Computed values

Within DFT-r2SCAN, Li substituting for Zn at the (111) coherent twin boundary in ZnTe (F4̄3m, No. 216) (a rotation twin, charge -1) is found to have a net atomic charge of Li from Bader analysis, site nearest the fault plane of 0.86 e, a nearest-neighbor distance of Li on the site nearest the fault plane of 2.679 Å, a QTAIM charge of Li at a site remote from the fault of 0.86 e and a nearest-neighbor distance of Li far from the fault of 2.675 Å.

Li (single atom) / free-standing pristine 1L 1T-HfS₂ (where it lands) was studied in r2SCAN+rVV10, where its Bader partial charge of lithium equals 0.91 e and its minimum Li–S separation equals 2.39 Å.

Within DFT-r2SCAN, interstitial Li in amorphous SiOCN containing 11% H (charge +1, mean over cells) (remark: the glass is a bond-switching model) is found to have a Bader charge of Li at the highest-energy point of the migration path of 0.92 e, a total magnetic moment at the transition state of migration of 0 μ_B, a nearest-neighbour distance of Li at the migration saddle point of 1.91 Å and a saddle-point strain energy of the amorphous network during migration of 0.67 eV.

Liᵢ migration in TiAlN₂ (I4₁/amd, No. 141) (an ordered alloy) was studied in DFT-r2SCAN, where its net atomic charge of Li from Bader analysis, lowest-energy state equals 0.78 e, its m_Li, lowest-energy state equals 0.0 μ_B, its relaxation volume in the lowest-energy state equals 8.8 Å^3, its shortest Li-N distance in the lowest-energy state equals 1.78 Å, its shortest Li-Ti distance in the lowest-energy state equals 2.04 Å and its shortest Li-Al distance in the lowest-energy state equals 2.06 Å.

a single Li impurity in OSG (SiCOH) with a CH3/Si ratio of 1 (charge +1, mean over cells' lowest sites) was studied in DFT-r2SCAN (remark: the glass is a bond-switching model), where its Bader partial charge of lithium equals 0.92 e and its total spin moment of the cell equals 0 μ_B.

The tin-lithium pair (SnIn–LiZn) in InGaZnO₄ (P2/m, No. 10) (Ga and Zn ordered in rows, charge 0, on the In site with 6 O at 2.17 to 2.23 Å, atom: Li with 5 O at 1.96 to 2.42 Å, part of the defect) was studied in DFT-r2SCAN, where its ground-state q_Bader(Li) equals 0.86 e.

Within DFT-r2SCAN, vacancy-assisted lithium migration in TaC (Fm3̄m, No. 225) (on Ta's site, paired with a vacancy of Ta) is found to have a net atomic charge of Li from Bader analysis, lowest-energy state of 0.88 e, a m_Li, lowest-energy state of 0.0 μ_B, a relaxation volume in the lowest-energy state of -3.9 Å^3 and a shortest Li-C distance in the lowest-energy state of 2.26 Å.

a single Li impurity atom in a bond-switched amorphous SiO₂ network at ordinary density (charge +1, mean over cells' lowest sites) was studied in DFT-r2SCAN (remark: the glass is a bond-switching model), where its Bader partial charge of lithium equals 0.93 e and its total spin moment of the cell equals 0 μ_B.

Within DFT-r2SCAN, Liᵢ migration in WN (Pm3̄m, No. 221) is found to have a net atomic charge of Li from Bader analysis, lowest-energy state of 0.87 e, a m_Li, lowest-energy state of 0.0 μ_B, a relaxation volume in the lowest-energy state of 2.3 Å^3 and a shortest Li-N distance in the lowest-energy state of 2.04 Å.

Ir-site Li at the energy barrier top for 1/6[112̄] shear on (111) in Ir (Fm3̄m, No. 225) was studied in DFT-r2SCAN, where its net atomic charge of Li from Bader analysis, site nearest the fault plane equals 0.85 e, its nearest-neighbor distance of Li on the site nearest the fault plane equals 2.666 Å, its QTAIM charge of Li at a site remote from the fault equals 0.85 e, its nearest-neighbor distance of Li far from the fault equals 2.696 Å and its ΔV_rel at a site remote from the fault plane equals -2.6 Å^3.

Within DFT-r2SCAN, Li on Cd's site at the coherent twin boundary on (111) in CdTe (F-43m) (a rotation twin, charge -1) is found to have a net atomic charge of Li from Bader analysis, site nearest the fault plane of 0.88 e, a nearest-neighbor distance of Li on the site nearest the fault plane of 2.754 Å, a QTAIM charge of Li at a site remote from the fault of 0.88 e and a nearest-neighbor distance of Li far from the fault of 2.75 Å.

Within r2SCAN+rVV10, Li adatom on free-standing 1H-WSe₂ monolayer with a W monovacancy (where it lands from below) is found to have a Bader partial charge of lithium of 0.89 e, a Hirshfeld-partitioned spin magnetization on Li of 0.00 μ_B, a total spin moment of the cell of 1 μ_B and a minimum Li–Se separation of 2.38 Å.

Within DFT-r2SCAN, Liᵢ migration in TaSi₂ (P6₂22, No. 180) is found to have a net atomic charge of Li from Bader analysis, lowest-energy state of 0.75 e, a m_Li, lowest-energy state of 0.0 μ_B, a relaxation volume in the lowest-energy state of 9.4 Å^3, a shortest Li-Si distance in the lowest-energy state of 2.07 Å and a shortest Li-Ta distance in the lowest-energy state of 2.62 Å.

Within DFT-r2SCAN, Li dissolved interstitially in amorphous silicon nitride SiN:H with 20% H (charge 0, mean over cells) (remark: the glass is a bond-switching model; charge or spin leaves the guest in some cells; the guest binds to a flaw of the glass in some cells) is found to have a Bader atomic charge of Li at the migration starting point of 0.91 e, a total magnetisation at the starting point of the migration path of 1 μ_B, a nearest-neighbor distance of Li in the initial state of migration of 2.01 Å and an elastic strain energy of the glass network at the start of migration of 2.34 eV.